PBEsol predicts that NaSr2InI2Br4 (#1) has an electron band mass of 0.94 m₀.